Computed values

Q: What does r2SCAN+U give for Ni₂SiO₅ in C2?
A: The calculated band gap E_g is 0.45 eV.

Task: estimate the r2SCAN result for TiMoAl₆ in P4/mmm.
Answer: calculated band gap E_g 0.00 eV

Task: estimate the r2SCAN result for Ba₃Sr₄Hf₆V₂As₂O₁₇ in I4/mmm.
Answer: calculated band gap E_g 0.00 eV

Q: What does HSE06 give for BrF5 in P-1?
A: The calculated band gap E_g is 5.52 eV.

Task: estimate the r2SCAN result for Zn₂InNbN₄ in Pc.
Answer: calculated band gap E_g 2.32 eV

Q: What does r2SCAN+U give for Li3Ni5OF11 in P1?
A: The calculated band gap E_g is 3.42 eV.

Q: What does r2SCAN give for YMgFeCoGe2 in P-4m2?
A: The calculated band gap E_g is 0.00 eV.

Q: What does HSE06 give for lithium astatide in Fm-3m?
A: The calculated band gap E_g is 3.60 eV.